Compound	Symmetry	System	Functional	Remark	Result
Rb3Cs3Cd6AsP5	No. 157	-	MS0	-	orientationally averaged effective hole mass (harmonic average) 0.107 m₀
Cd3Mg3S2Se4	No. 156	-2% uniaxial strain along [11-20]	r2SCAN meta-GGA	-	orientationally averaged effective hole mass (harmonic average) 0.520 m₀; total energy per atom referenced to zero strain 1.697 meV/atom; uniaxial tensile stress (negative in compression) -0.983 GPa
C6H10Cl4N4Pt	No. 2	at 2 GPa	MS0	doubtful	orientationally averaged effective hole mass (harmonic average) 3.984 m₀
MgCdZn4Se6	No. 156	-	DFT (PBEsol)	-	orientationally averaged effective hole mass (harmonic average) 0.341 m₀
LaNa2BiS4	P-1	-	DFT (PBEsol)	-	orientationally averaged effective hole mass (harmonic average) 0.933 m₀
NaLiZnSe2	No. 156	-	TASK	-	orientationally averaged effective hole mass (harmonic average) 0.761 m₀
Ga3AlP2SbAs	No. 1	at 2 GPa	DFT (PBEsol)	-	orientationally averaged effective hole mass (harmonic average) 0.154 m₀
C28H14O6	No. 14	-	PBEsol+D3	-	orientationally averaged effective hole mass (harmonic average) 2.773 m₀